With r²SCAN, we obtain for Hf3ZrTi4As4 in Amm2 a mean interatomic distance between hafnium and its 5 nearest neighbouring atoms of 2.764 angstrom. Calculations on orthorhombic intermetallic Hf₃Sc₃Au₈ in Amm2, No. 38 with r²SCAN yield a mean interatomic distance between hafnium and its 5 nearest neighbouring atoms of 2.863 angstrom.